First-principles data

Calculations on Mo on In's site next to interstitial O in bixbyite In2O3 (space group Ia-3) (charge 0, spin 1/2, on the In site with 6 O at a mean 2.19 Å, about C1 symmetry, nucleus: In with 7 O at 2.14 to 2.30 Å, 3.52 Å from the atom with the most spin) with HSE06 (remark: the isotropic part lacks core polarization) yield an isotropic part of the ¹¹⁵In hyperfine interaction of 103 MHz and an axial hyperfine parameter b for indium-115 (with A∥ = a + 2b) of 2.39 MHz.